formula & system & method & ionization energy [eV] \\
\hline
Bi$_{5}$SbSe$_{9}$ & freestanding sheet & DFT (PBEsol) & 5.79 \\